First-principles data

With r²SCAN+D3(BJ), we obtain for hexagonal C6N6O3 [No. 176] a heat of formation of 0.04 eV atom⁻¹.